Simulation summary

Calculations on ludwigite-type Ni2GaO5B with r2SCAN+U yield a max. atomic moment of 1.71 μB, a magnetic polarization J of 0.00 T and a FM stabilisation energy against the most favourable competing order of -25 meV per magnetic atom. With r2SCAN, we obtain for a neutral La vacancy in LaAuCd [P-62m] a ΔM_tot per vacancy of 0.00 μB.